Calculated properties

crystal	symmetry	case	theory	remark	result
Sc2Hf2Cu3Ag	I4mm	-	PBE	doubtful: it includes the strain energy of another functional's geometry	ΔEf -0.14 eV per atom
Mo2S2SeTe	Pm	sheet, 1 layer	PBE+D3(BJ)	doubtful	VBM depth below vacuum 4.82 eV
hexagonal lanthanum(III) oxide	-	(0001) surface plane, slab thickness = 12.4 Å	PBE	-	average distance from each atom to its closest neighbor 2.438 angstrom; slab thickness d between the centres of the outermost atoms 10.48 angstrom; shortest interatomic distance 2.357 angstrom
Ge3MgO4	#11	-	WC	-	direction-averaged hole mass mh (harmonic mean) 1.033 m₀
Hf2O8TiZr	#111	-	LDA	-	theoretical energy gap 3.35 eV
Rb2SiF6	Fm-3m	(110) surface, 12.2 Å film	SevenNet-l3i5 (machine-learned potential)	-	surface energy per unit area 0.17 J m⁻²
CrNaSe2	#166	-	r2SCAN	doubtful	theoretical maximum gap around the Fermi energy 0.993 eV; theoretical E_gap (HOMO-LUMO) 0.993 eV
CoAg	P-6m2	(11-20) surface, 5.3 Å film	LDA	-	surface energy per unit area 1.51 J m⁻²
A15 GaMo3	-	substitutional zinc on the gallium site, doped with 25% zinc	LDA	-	near-Fermi-level density of states (DOS, window half-width ≈ 0.4 eV) 0.460 states/eV per atom
Co3NiSi8	#47	-	PBE	-	near-Fermi-level density of states (DOS, window half-width ≈ 0.4 eV) 0.269 states/eV per atom
CdPb3S4	#166	(11-20) surface plane, slab thickness = 10.2 Å	PBEsol	-	VBM depth below vacuum 4.68 eV
Ag4Bi2Ca	#166	(10-10) surface plane, slab thickness = 4.2 Å	PBE	doubtful	near-Fermi-level density of states (DOS, window half-width ≈ 0.2 eV) 0.198 states/eV per atom